Relaxed structures from a DFT study of these cases:
- the etch step (*Si)(*SiH)2SiI + I2(g) → (*SiH)2SiI2 + *SiI (I2 breaking the Si-Si back bond) on Si(110), with one H on each top Si atom
- the etch step I2(g) → I (on a further Si) + I (on a further Si), with the surface's Si-Si parted, and Si-H formed (the first reaction of I2 near the Si-Si back bond of (*Si)(*SiH)2SiI) on Si(110), with one H on each top Si atom

They can include metastable forms, forms that only their symmetry keeps from distorting, and reference structures, such as a clean host or a free molecule. Many lattices were held, and may come from another functional. Learned potentials proposed many of the starting structures, and made any amorphous part.

A slab (23 H, 3 I and 60 Si atoms), relaxed in r2SCAN+rVV10 with the first 24 atoms held:
86
Lattice="11.531 0 0 0 10.8715 0 0 0 25" pbc="T T F"
H 0 0.874 6
H 3.844 0.874 6
H 7.687 0.874 6
H 1.922 3.203 6
H 5.766 3.203 6
H 9.609 3.203 6
H 0 6.309 6
H 3.844 6.309 6
H 7.687 6.309 6
H 1.922 8.639 6
H 5.766 8.639 6
H 9.609 8.639 6
Si 0 0 7.214
Si 3.844 0 7.214
Si 7.687 0 7.214
Si 1.922 4.077 7.214
Si 5.766 4.077 7.214
Si 9.609 4.077 7.214
Si 0 5.436 7.214
Si 3.844 5.436 7.214
Si 7.687 5.436 7.214
Si 1.922 9.513 7.214
Si 5.766 9.513 7.214
Si 9.609 9.513 7.214
Si 0 1.375 9.116
Si 3.844 1.362 9.125
Si 7.687 1.361 9.125
Si 1.928 2.72 9.125
Si 9.603 2.719 9.125
Si 0 6.785 9.125
Si 3.846 6.794 9.128
Si 7.684 6.794 9.128
Si 1.916 8.148 9.122
Si 9.615 8.148 9.122
Si 5.765 8.153 9.124
Si 5.766 2.721 9.15
Si 0 0.043 11.042
Si 1.933 4.068 11.05
Si 9.598 4.068 11.048
Si 0 5.406 11.03
Si 3.845 5.433 11.048
Si 7.685 5.432 11.047
Si 1.898 9.527 11.021
Si 5.766 9.531 11.024
Si 9.633 9.527 11.021
Si 3.831 10.864 11.03
Si 7.701 10.864 11.031
Si 5.765 4.078 11.101
Si 0 6.752 12.939
Si 3.841 6.852 12.909
Si 7.691 6.851 12.908
Si 1.885 8.149 12.913
Si 9.646 8.149 12.913
Si 5.766 8.198 12.945
Si 3.832 1.304 12.974
Si 7.7 1.305 12.974
Si 0 1.41 12.971
Si 5.766 2.637 12.993
Si 1.957 2.731 12.985
Si 9.574 2.731 12.983
Si 0.001 0.01 14.841
Si 1.867 9.478 14.831
Si 9.665 9.479 14.831
Si 1.973 4.109 14.897
Si 9.557 4.108 14.896
Si 0 5.406 14.872
Si 5.767 9.504 14.899
Si 3.794 10.78 14.881
Si 7.738 10.781 14.881
Si 3.659 5.765 14.967
Si 7.871 5.763 14.966
I 5.758 2.722 15.751
Si 5.765 5.26 15.882
H 3.166 6.807 15.915
H 8.366 6.804 15.914
H 3.675 0.717 16.126
H 7.855 0.719 16.125
H 0.001 0.843 16.08
H 2.017 3.266 16.127
H 9.514 3.263 16.126
H -0.001 6.303 16.066
H 1.791 8.631 16.055
H 5.768 8.57 16.067
H 9.739 8.633 16.056
I 5.766 5.846 18.243
I 5.735 1.707 18.636

A slab (23 H, 3 I and 60 Si atoms), relaxed in r2SCAN+rVV10 with the first 24 atoms held:
86
Lattice="11.531 0 0 0 10.8715 0 0 0 27.5" pbc="T T F"
H 0 0.874 6
H 3.844 0.874 6
H 7.687 0.874 6
H 1.922 3.203 6
H 5.766 3.203 6
H 9.609 3.203 6
H 0 6.309 6
H 3.844 6.309 6
H 7.687 6.309 6
H 1.922 8.639 6
H 5.766 8.639 6
H 9.609 8.639 6
Si 0 0 7.214
Si 3.844 0 7.214
Si 7.687 0 7.214
Si 1.922 4.077 7.214
Si 5.766 4.077 7.214
Si 9.609 4.077 7.214
Si 0 5.436 7.214
Si 3.844 5.436 7.214
Si 7.687 5.436 7.214
Si 1.922 9.513 7.214
Si 5.766 9.513 7.214
Si 9.609 9.513 7.214
Si 0.001 1.362 9.124
Si 3.845 1.361 9.124
Si 7.686 1.361 9.127
Si 1.923 2.716 9.122
Si 5.766 2.72 9.134
Si 9.609 2.716 9.125
Si 0 6.796 9.124
Si 3.846 6.795 9.126
Si 7.686 6.795 9.125
Si 1.922 8.154 9.127
Si 5.766 8.155 9.126
Si 9.608 8.154 9.126
Si 0 0.007 11.042
Si 3.845 0.005 11.04
Si 7.686 0.007 11.047
Si 1.923 4.073 11.036
Si 9.61 4.072 11.043
Si 0.001 5.428 11.034
Si 3.844 5.433 11.042
Si 7.69 5.431 11.04
Si 1.92 9.52 11.04
Si 5.766 9.519 11.041
Si 9.61 9.523 11.036
Si 5.767 4.075 11.066
Si 0 6.788 12.945
Si 3.839 6.812 12.942
Si 7.695 6.81 12.938
Si 9.623 8.156 12.943
Si 0.001 1.357 12.968
Si 3.835 1.351 12.968
Si 7.697 1.352 12.981
Si 1.92 2.72 12.955
Si 5.764 2.699 12.996
Si 9.611 2.719 12.967
Si 1.91 8.157 12.952
Si 5.769 8.158 12.955
Si 5.753 4.17 14.841
Si 1.908 4.089 14.858
Si 9.606 4.088 14.876
Si 11.524 5.436 14.862
Si 3.808 5.461 14.858
Si 7.704 5.46 14.855
Si 1.919 9.508 14.871
Si 5.774 9.511 14.872
Si 9.632 9.498 14.862
Si 3.843 10.836 14.86
Si 7.712 10.831 14.874
Si 0.008 10.862 14.88
H 3.817 0.833 16.066
H 7.752 0.811 16.095
H 0.001 0.863 16.093
H 1.911 3.218 16.067
H 9.599 3.226 16.096
H 3.836 6.32 16.078
H 7.676 6.323 16.074
H 11.529 6.315 16.07
H 1.916 8.626 16.077
H 5.769 8.629 16.079
H 9.631 8.611 16.064
I 5.828 3.064 17.103
I 2.919 2.084 18.684
I 0.589 1.222 19.766

A slab (23 H, 3 I and 60 Si atoms), relaxed in r2SCAN+rVV10 with the first 24 atoms held:
86
Lattice="11.531 0 0 0 10.8715 0 0 0 27.5" pbc="T T F"
H 0 0.874 6
H 3.844 0.874 6
H 7.687 0.874 6
H 1.922 3.203 6
H 5.766 3.203 6
H 9.609 3.203 6
H 0 6.309 6
H 3.844 6.309 6
H 7.687 6.309 6
H 1.922 8.639 6
H 5.766 8.639 6
H 9.609 8.639 6
Si 0 0 7.214
Si 3.844 0 7.214
Si 7.687 0 7.214
Si 1.922 4.077 7.214
Si 5.766 4.077 7.214
Si 9.609 4.077 7.214
Si 0 5.436 7.214
Si 3.844 5.436 7.214
Si 7.687 5.436 7.214
Si 1.922 9.513 7.214
Si 5.766 9.513 7.214
Si 9.609 9.513 7.214
Si 0.007 1.366 9.116
Si 3.844 1.354 9.146
Si 7.684 1.365 9.122
Si 1.929 2.716 9.125
Si 5.761 2.715 9.133
Si 9.61 2.71 9.118
Si 0.003 6.796 9.121
Si 3.847 6.792 9.129
Si 7.681 6.794 9.125
Si 1.927 8.156 9.125
Si 5.761 8.161 9.129
Si 9.608 8.153 9.12
Si 0.008 0.022 11.035
Si 7.69 0.023 11.048
Si 1.928 4.061 11.049
Si 9.612 4.057 11.035
Si 0.001 5.41 11.016
Si 3.848 5.42 11.04
Si 7.687 5.404 11.02
Si 1.921 9.528 11.034
Si 5.764 9.547 11.036
Si 9.615 9.544 11.011
Si 3.835 0.024 11.104
Si 5.761 4.049 11.075
Si 3.834 6.795 12.939
Si 7.713 6.796 12.895
Si 11.516 6.781 12.902
Si 1.902 8.131 12.909
Si 5.768 8.122 12.891
Si 9.621 8.15 12.88
Si 0.001 1.36 12.97
Si 7.701 1.361 12.99
Si 5.769 2.712 13.043
Si 9.618 2.731 12.978
Si 1.907 2.751 13.01
Si 3.827 1.374 13.071
Si 7.733 5.49 14.83
Si 11.502 5.497 14.85
Si 1.852 9.423 14.846
Si 9.666 9.441 14.813
Si 9.621 4.106 14.885
Si 1.891 4.181 14.885
Si 5.795 4.201 14.871
Si 3.835 5.483 14.877
Si 6.083 9.288 14.875
Si 7.809 10.828 14.869
Si 11.515 10.837 14.855
Si 3.494 0.162 15.104
H 4.902 10.243 15.368
H 7.718 6.37 16.034
H 11.485 6.41 16.028
H 9.648 8.564 16.02
H 7.795 0.731 16.136
H 11.409 0.81 16.081
H 9.62 3.251 16.106
H 1.83 3.389 16.136
H 3.867 6.378 16.071
H 6.082 8.399 16.069
H 1.838 8.549 16.054
I 6.015 3.121 17.08
I 2.692 1.061 17.285
I 0.366 2.384 18.851

A slab (23 H, 3 I and 60 Si atoms), relaxed in r2SCAN+rVV10 with the first 24 atoms held:
86
Lattice="11.531 0 0 0 10.8715 0 0 0 27.5" pbc="T T F"
H 0 0.874 6
H 3.844 0.874 6
H 7.687 0.874 6
H 1.922 3.203 6
H 5.766 3.203 6
H 9.609 3.203 6
H 0 6.309 6
H 3.844 6.309 6
H 7.687 6.309 6
H 1.922 8.639 6
H 5.766 8.639 6
H 9.609 8.639 6
Si 0 0 7.214
Si 3.844 0 7.214
Si 7.687 0 7.214
Si 1.922 4.077 7.214
Si 5.766 4.077 7.214
Si 9.609 4.077 7.214
Si 0 5.436 7.214
Si 3.844 5.436 7.214
Si 7.687 5.436 7.214
Si 1.922 9.513 7.214
Si 5.766 9.513 7.214
Si 9.609 9.513 7.214
Si 0.007 1.366 9.116
Si 3.845 1.353 9.147
Si 7.684 1.365 9.122
Si 1.93 2.716 9.125
Si 5.761 2.715 9.133
Si 9.611 2.709 9.117
Si 0.003 6.796 9.122
Si 3.847 6.792 9.129
Si 7.682 6.794 9.124
Si 1.928 8.156 9.125
Si 5.762 8.161 9.129
Si 9.608 8.153 9.12
Si 0.009 0.022 11.035
Si 7.691 0.023 11.048
Si 1.928 4.061 11.049
Si 9.612 4.056 11.034
Si 0.001 5.41 11.018
Si 3.848 5.42 11.04
Si 7.687 5.403 11.018
Si 1.921 9.527 11.034
Si 5.766 9.547 11.037
Si 9.615 9.544 11.011
Si 3.836 0.022 11.105
Si 5.761 4.049 11.074
Si 3.836 6.796 12.938
Si 7.716 6.794 12.894
Si 11.515 6.78 12.906
Si 1.902 8.129 12.907
Si 5.772 8.121 12.891
Si 9.621 8.15 12.88
Si 0.001 1.361 12.969
Si 7.701 1.365 12.988
Si 5.77 2.715 13.044
Si 9.619 2.732 12.977
Si 1.907 2.751 13.01
Si 3.829 1.375 13.071
Si 7.738 5.488 14.828
Si 1.839 9.423 14.841
Si 9.658 9.443 14.812
Si 9.623 4.101 14.887
Si 1.895 4.182 14.883
Si 5.798 4.204 14.873
Si 3.838 5.486 14.876
Si 11.503 5.494 14.854
Si 6.095 9.279 14.878
Si 7.805 10.836 14.869
Si 11.507 10.838 14.855
Si 3.488 0.154 15.097
H 4.873 10.182 15.367
H 7.726 6.369 16.031
H 11.487 6.4 16.038
H 9.641 8.568 16.02
H 7.793 0.737 16.138
H 11.409 0.81 16.083
H 9.619 3.245 16.107
H 1.83 3.398 16.137
H 3.868 6.385 16.067
H 6.12 8.379 16.063
H 1.834 8.553 16.052
I 6.028 3.128 17.084
I 2.703 1.073 17.258
I 0.311 2.492 18.71

A slab (23 H, 3 I and 60 Si atoms), relaxed in r2SCAN+rVV10 with the first 24 atoms held:
86
Lattice="11.531 0 0 0 10.8715 0 0 0 27.5" pbc="T T F"
H 0 0.874 6
H 3.844 0.874 6
H 7.687 0.874 6
H 1.922 3.203 6
H 5.766 3.203 6
H 9.609 3.203 6
H 0 6.309 6
H 3.844 6.309 6
H 7.687 6.309 6
H 1.922 8.639 6
H 5.766 8.639 6
H 9.609 8.639 6
Si 0 0 7.214
Si 3.844 0 7.214
Si 7.687 0 7.214
Si 1.922 4.077 7.214
Si 5.766 4.077 7.214
Si 9.609 4.077 7.214
Si 0 5.436 7.214
Si 3.844 5.436 7.214
Si 7.687 5.436 7.214
Si 1.922 9.513 7.214
Si 5.766 9.513 7.214
Si 9.609 9.513 7.214
Si 0.01 1.361 9.119
Si 3.845 1.353 9.146
Si 7.683 1.353 9.129
Si 1.929 2.711 9.112
Si 5.765 2.712 9.139
Si 9.609 2.7 9.115
Si 3.85 6.794 9.127
Si 7.682 6.8 9.124
Si 11.53 6.803 9.116
Si 1.929 8.157 9.125
Si 5.758 8.167 9.133
Si 9.61 8.162 9.126
Si 9.612 4.049 11.027
Si 1.922 4.053 11.021
Si 0.003 5.4 10.991
Si 3.841 5.406 11.022
Si 7.694 5.403 11.012
Si 1.922 9.521 11.042
Si 9.634 9.548 11.028
Si 0.022 0.039 11.058
Si 3.826 0.032 11.115
Si 7.69 0.005 11.059
Si 5.764 4.05 11.082
Si 5.753 9.541 11.056
Si 0 6.721 12.909
Si 7.741 6.8 12.882
Si 1.912 8.075 12.887
Si 5.755 8.069 12.885
Si 9.659 8.14 12.891
Si 0.064 1.43 12.964
Si 7.697 1.359 12.987
Si 3.75 1.499 13.011
Si 9.622 2.722 12.971
Si 3.828 6.711 12.963
Si 5.771 2.719 13.064
Si 1.882 2.954 13.086
Si 7.744 5.501 14.81
Si 6.088 9.267 14.849
Si 1.817 9.368 14.82
Si 9.686 9.456 14.82
Si 0.009 10.866 14.828
Si 3.437 0.124 14.916
Si 9.616 4.1 14.869
Si 5.815 4.211 14.898
Si 11.484 5.499 14.912
Si 7.806 10.824 14.867
Si 3.846 5.467 14.971
H 4.888 10.285 15.029
Si 1.872 4.242 15.31
H 1.747 2.877 15.867
H 7.746 6.402 16.001
H 4.045 6.495 16.03
H 11.263 6.522 15.971
H 9.696 8.609 16.047
H 7.748 0.709 16.147
H 0.018 0.775 16.098
H 9.594 3.239 16.087
H 5.898 8.508 16.114
H 1.87 8.57 16.077
I 3.308 0.849 17.235
I 6.248 3.274 17.154
I 1.892 5.021 17.98

A slab (23 H, 3 I and 60 Si atoms), relaxed in r2SCAN+rVV10 with the first 24 atoms held:
86
Lattice="11.531 0 0 0 10.8715 0 0 0 27.5" pbc="T T F"
H 0 0.874 6
H 3.844 0.874 6
H 7.687 0.874 6
H 1.922 3.203 6
H 5.766 3.203 6
H 9.609 3.203 6
H 0 6.309 6
H 3.844 6.309 6
H 7.687 6.309 6
H 1.922 8.639 6
H 5.766 8.639 6
H 9.609 8.639 6
Si 0 0 7.214
Si 3.844 0 7.214
Si 7.687 0 7.214
Si 1.922 4.077 7.214
Si 5.766 4.077 7.214
Si 9.609 4.077 7.214
Si 0 5.436 7.214
Si 3.844 5.436 7.214
Si 7.687 5.436 7.214
Si 1.922 9.513 7.214
Si 5.766 9.513 7.214
Si 9.609 9.513 7.214
Si 0 1.364 9.121
Si 3.844 1.36 9.128
Si 7.687 1.36 9.128
Si 1.923 2.717 9.124
Si 5.765 2.718 9.135
Si 9.608 2.716 9.123
Si 0 6.795 9.126
Si 3.845 6.795 9.122
Si 7.685 6.795 9.122
Si 1.923 8.154 9.126
Si 5.766 8.155 9.125
Si 9.608 8.153 9.126
Si 0 0.008 11.037
Si 1.923 4.069 11.044
Si 9.608 4.069 11.043
Si 0 5.424 11.037
Si 3.842 5.43 11.034
Si 7.687 5.429 11.033
Si 1.92 9.523 11.037
Si 5.766 9.521 11.038
Si 9.612 9.523 11.036
Si 3.846 0.008 11.051
Si 7.685 0.008 11.05
Si 5.764 4.072 11.068
Si 0 6.784 12.949
Si 3.836 6.817 12.923
Si 7.694 6.817 12.921
Si 1.908 8.155 12.942
Si 9.623 8.155 12.941
Si 3.84 1.348 12.991
Si 7.691 1.348 12.989
Si 0 1.353 12.966
Si 1.921 2.712 12.966
Si 5.765 2.707 13.009
Si 9.61 2.712 12.964
Si 5.765 8.164 12.95
Si 5.765 4.21 14.838
Si 3.804 5.481 14.841
Si 7.727 5.481 14.839
Si 1.922 4.087 14.866
Si 9.608 4.086 14.866
Si -0.001 5.428 14.867
Si 1.911 9.493 14.865
Si 5.766 9.496 14.883
Si 9.62 9.493 14.864
Si 0 10.847 14.869
Si 3.833 10.824 14.886
Si 7.698 10.825 14.884
H 3.8 6.358 16.046
H 7.733 6.359 16.043
H -0.001 0.846 16.084
H 3.795 0.809 16.105
H 7.735 0.809 16.104
H 1.946 3.231 16.09
H 9.583 3.229 16.089
H 11.529 6.304 16.077
H 1.901 8.608 16.069
H 5.768 8.59 16.07
H 9.629 8.61 16.069
I 5.764 3.103 17.107
I 5.786 6.15 18.591
I 5.815 8.717 19.498

A slab (23 H, 3 I and 60 Si atoms), relaxed in r2SCAN+rVV10 with the first 24 atoms held:
86
Lattice="11.531 0 0 0 10.8715 0 0 0 27.5" pbc="T T F"
H 0 0.874 6
H 3.844 0.874 6
H 7.687 0.874 6
H 1.922 3.203 6
H 5.766 3.203 6
H 9.609 3.203 6
H 0 6.309 6
H 3.844 6.309 6
H 7.687 6.309 6
H 1.922 8.639 6
H 5.766 8.639 6
H 9.609 8.639 6
Si 0 0 7.214
Si 3.844 0 7.214
Si 7.687 0 7.214
Si 1.922 4.077 7.214
Si 5.766 4.077 7.214
Si 9.609 4.077 7.214
Si 0 5.436 7.214
Si 3.844 5.436 7.214
Si 7.687 5.436 7.214
Si 1.922 9.513 7.214
Si 5.766 9.513 7.214
Si 9.609 9.513 7.214
Si 0 1.363 9.124
Si 3.844 1.362 9.123
Si 7.688 1.361 9.123
Si 1.923 2.719 9.125
Si 5.766 2.719 9.136
Si 9.609 2.718 9.125
Si 0.001 6.794 9.125
Si 3.845 6.793 9.126
Si 7.685 6.793 9.126
Si 1.922 8.152 9.126
Si 5.766 8.152 9.123
Si 9.609 8.151 9.125
Si 0 0.006 11.041
Si 3.844 0.002 11.036
Si 7.688 0.003 11.037
Si 1.923 4.074 11.045
Si 9.607 4.074 11.044
Si 0 5.428 11.037
Si 3.843 5.434 11.045
Si 7.686 5.433 11.044
Si 1.919 9.518 11.037
Si 5.766 9.518 11.033
Si 9.612 9.517 11.037
Si 5.764 4.074 11.07
Si 3.844 6.818 12.941
Si 7.687 6.816 12.941
Si 1.911 8.153 12.949
Si 9.62 8.153 12.949
Si 3.834 1.342 12.968
Si 7.697 1.343 12.967
Si 0 1.357 12.968
Si 1.923 2.716 12.965
Si 5.765 2.687 12.995
Si 9.608 2.716 12.964
Si 0 6.785 12.951
Si 5.766 8.178 12.958
Si 5.764 4.163 14.838
Si 1.923 4.087 14.872
Si 9.606 4.087 14.872
Si -0.001 5.428 14.867
Si 3.822 5.464 14.857
Si 7.707 5.463 14.858
Si 1.912 9.499 14.865
Si 5.765 9.522 14.889
Si 9.618 9.5 14.865
Si 3.825 10.842 14.872
Si 7.704 10.843 14.872
Si -0.001 10.851 14.872
H 0 0.848 16.087
H 3.759 0.87 16.057
H 7.767 0.868 16.06
H 1.936 3.228 16.092
H 9.591 3.225 16.092
H -0.001 6.305 16.077
H 3.855 6.32 16.08
H 7.674 6.32 16.08
H 1.909 8.62 16.073
H 5.767 8.589 16.052
H 9.621 8.621 16.074
I 5.758 3.153 17.156
I 5.741 10.862 18.493
I 5.687 8.316 19.418

A slab (23 H, 3 I and 60 Si atoms), relaxed in r2SCAN+rVV10 with the first 24 atoms held:
86
Lattice="11.531 0 0 0 10.8715 0 0 0 27.5" pbc="T T F"
H 0 0.874 6
H 3.844 0.874 6
H 7.687 0.874 6
H 1.922 3.203 6
H 5.766 3.203 6
H 9.609 3.203 6
H 0 6.309 6
H 3.844 6.309 6
H 7.687 6.309 6
H 1.922 8.639 6
H 5.766 8.639 6
H 9.609 8.639 6
Si 0 0 7.214
Si 3.844 0 7.214
Si 7.687 0 7.214
Si 1.922 4.077 7.214
Si 5.766 4.077 7.214
Si 9.609 4.077 7.214
Si 0 5.436 7.214
Si 3.844 5.436 7.214
Si 7.687 5.436 7.214
Si 1.922 9.513 7.214
Si 5.766 9.513 7.214
Si 9.609 9.513 7.214
Si 0 1.363 9.123
Si 3.844 1.359 9.127
Si 7.687 1.359 9.128
Si 1.924 2.716 9.125
Si 5.766 2.717 9.132
Si 9.607 2.716 9.125
Si 0 6.794 9.125
Si 3.846 6.795 9.125
Si 7.686 6.796 9.122
Si 1.923 8.153 9.125
Si 5.765 8.156 9.128
Si 9.61 8.154 9.125
Si 0 0.01 11.041
Si 3.844 0.006 11.049
Si 1.926 4.069 11.045
Si 9.609 4.07 11.045
Si 0.002 5.423 11.033
Si 3.845 5.432 11.04
Si 7.687 5.428 11.031
Si 1.919 9.521 11.036
Si 5.766 9.522 11.044
Si 9.613 9.522 11.036
Si 7.688 0.006 11.051
Si 5.765 4.071 11.062
Si 0.001 6.779 12.944
Si 3.839 6.813 12.937
Si 7.694 6.822 12.918
Si 1.909 8.15 12.938
Si 9.627 8.153 12.94
Si 3.837 1.347 12.986
Si 7.696 1.35 12.987
Si 0.002 1.358 12.969
Si 1.924 2.718 12.971
Si 5.765 2.699 12.993
Si 9.61 2.719 12.971
Si 5.764 8.167 12.962
Si 5.752 4.159 14.846
Si 7.702 5.443 14.804
Si 1.923 4.092 14.876
Si 9.615 4.092 14.882
Si 0.003 5.436 14.871
Si 3.82 5.47 14.854
Si 1.911 9.49 14.856
Si 5.771 9.512 14.89
Si 9.625 9.489 14.86
Si 0.002 10.846 14.867
Si 3.828 10.827 14.882
Si 7.711 10.83 14.882
H 7.645 6.363 16.004
H 0.002 0.838 16.086
H 3.769 0.807 16.102
H 7.769 0.811 16.102
H 1.937 3.231 16.096
H 9.58 3.235 16.104
H 0.004 6.326 16.07
H 3.849 6.331 16.073
H 1.901 8.607 16.062
H 5.777 8.62 16.09
H 9.631 8.611 16.07
I 5.776 3.05 17.066
I 8.133 6.634 18.301
I 8.653 7.231 20.886

A slab (23 H, 3 I and 60 Si atoms), relaxed in r2SCAN+rVV10 with the first 24 atoms held:
86
Lattice="11.531 0 0 0 10.8715 0 0 0 27.5" pbc="T T F"
H 0 0.874 6
H 3.844 0.874 6
H 7.687 0.874 6
H 1.922 3.203 6
H 5.766 3.203 6
H 9.609 3.203 6
H 0 6.309 6
H 3.844 6.309 6
H 7.687 6.309 6
H 1.922 8.639 6
H 5.766 8.639 6
H 9.609 8.639 6
Si 0 0 7.214
Si 3.844 0 7.214
Si 7.687 0 7.214
Si 1.922 4.077 7.214
Si 5.766 4.077 7.214
Si 9.609 4.077 7.214
Si 0 5.436 7.214
Si 3.844 5.436 7.214
Si 7.687 5.436 7.214
Si 1.922 9.513 7.214
Si 5.766 9.513 7.214
Si 9.609 9.513 7.214
Si 0 1.363 9.122
Si 3.845 1.36 9.128
Si 7.687 1.36 9.129
Si 1.923 2.716 9.124
Si 5.766 2.717 9.135
Si 9.608 2.716 9.124
Si 0.001 6.795 9.126
Si 3.846 6.795 9.122
Si 7.686 6.795 9.121
Si 1.923 8.154 9.126
Si 5.766 8.155 9.125
Si 9.609 8.154 9.126
Si 0.001 0.008 11.038
Si 1.924 4.069 11.044
Si 9.608 4.069 11.043
Si 0.001 5.424 11.037
Si 3.843 5.43 11.034
Si 7.688 5.429 11.032
Si 1.92 9.523 11.037
Si 5.766 9.521 11.038
Si 9.612 9.523 11.036
Si 3.847 0.008 11.052
Si 7.686 0.008 11.052
Si 5.765 4.072 11.068
Si 0.001 6.784 12.949
Si 3.838 6.817 12.922
Si 7.695 6.817 12.919
Si 1.909 8.155 12.942
Si 5.767 8.163 12.949
Si 9.624 8.155 12.942
Si 3.841 1.347 12.993
Si 7.693 1.347 12.992
Si 0.001 1.353 12.966
Si 1.923 2.712 12.967
Si 5.766 2.706 13.009
Si 9.61 2.712 12.965
Si 5.766 4.21 14.835
Si 3.805 5.481 14.84
Si 7.728 5.481 14.836
Si 1.923 4.087 14.867
Si 9.609 4.086 14.865
Si 0 5.428 14.868
Si 1.912 9.493 14.864
Si 5.767 9.494 14.883
Si 9.621 9.493 14.864
Si 0.001 10.848 14.87
Si 3.835 10.822 14.888
Si 7.699 10.823 14.887
H 3.804 6.358 16.045
H 7.733 6.36 16.039
H 0 0.846 16.085
H 3.798 0.8 16.113
H 7.735 0.801 16.113
H 1.947 3.231 16.091
H 9.583 3.23 16.089
H -0.001 6.305 16.077
H 1.899 8.608 16.067
H 5.768 8.587 16.068
H 9.634 8.609 16.068
I 5.767 3.099 17.102
I 5.805 6.136 18.567
I 5.854 8.722 19.422

A slab (23 H, 3 I and 60 Si atoms), relaxed in r2SCAN+rVV10 with the first 24 atoms held:
86
Lattice="11.531 0 0 0 10.8715 0 0 0 25" pbc="T T F"
H 0 0.874 6
H 3.844 0.874 6
H 7.687 0.874 6
H 1.922 3.203 6
H 5.766 3.203 6
H 9.609 3.203 6
H 0 6.309 6
H 3.844 6.309 6
H 7.687 6.309 6
H 1.922 8.639 6
H 5.766 8.639 6
H 9.609 8.639 6
Si 0 0 7.214
Si 3.844 0 7.214
Si 7.687 0 7.214
Si 1.922 4.077 7.214
Si 5.766 4.077 7.214
Si 9.609 4.077 7.214
Si 0 5.436 7.214
Si 3.844 5.436 7.214
Si 7.687 5.436 7.214
Si 1.922 9.513 7.214
Si 5.766 9.513 7.214
Si 9.609 9.513 7.214
Si 0 1.367 9.131
Si 3.832 1.365 9.112
Si 7.7 1.365 9.113
Si 1.92 2.732 9.137
Si 5.766 2.715 9.122
Si 9.611 2.731 9.137
Si 0 6.778 9.121
Si 3.84 6.793 9.149
Si 7.69 6.793 9.149
Si 1.904 8.14 9.119
Si 5.765 8.14 9.102
Si 9.627 8.141 9.119
Si 5.765 4.113 11.023
Si 1.877 9.484 11.038
Si 5.766 9.521 10.979
Si 9.655 9.484 11.038
Si 3.795 10.811 10.97
Si 7.737 10.812 10.97
Si 0.001 0.049 11.078
Si 1.926 4.102 11.055
Si 9.605 4.102 11.055
Si 0 5.447 11.055
Si 3.84 5.46 11.107
Si 7.69 5.459 11.106
Si 5.765 2.467 12.667
Si 3.766 1.287 12.859
Si 7.764 1.287 12.859
Si 5.766 8.209 12.899
Si 0 1.481 12.989
Si 1.971 2.805 13.004
Si 9.559 2.804 13.003
Si 0 6.769 12.996
Si 3.875 6.83 13.045
Si 7.657 6.83 13.043
Si 1.909 8.146 12.979
Si 9.622 8.146 12.979
Si 3.809 0.004 14.819
Si 7.721 0.003 14.819
Si 0 0.075 14.847
Si 1.881 9.563 14.847
Si 5.765 9.608 14.754
Si 9.65 9.563 14.847
Si 0 5.404 14.921
I 5.763 3.132 15.045
Si 2.034 4.165 14.965
Si 9.499 4.162 14.964
Si 3.709 5.87 15.23
Si 7.826 5.867 15.227
H 8.585 6.934 15.947
H 5.764 8.679 15.906
H 3.768 0.881 16.023
H 7.76 0.881 16.022
H 2.95 6.937 15.95
H 0.001 0.898 16.094
H 2.018 3.245 16.142
H 9.514 3.242 16.14
H 11.53 6.328 16.096
H 1.822 8.77 16.107
H 9.708 8.772 16.109
Si 5.769 5.796 16.551
I 5.761 3.97 18.295
I 5.785 7.642 18.275
